Simulation summary

Q: What does r2SCAN + SOC give for C18H24Br4I2S8 in C2/m, monoclinic?
A: The spin-orbit-induced spin splitting in the valence band is 0.00 meV, the valence-band linear Rashba/Dresselhaus spin-splitting coefficient is 0.00 eV Å, the spin splitting of the conduction band is 0.00 meV and the spin-splitting strength α in the conduction band is 0.00 eV Å.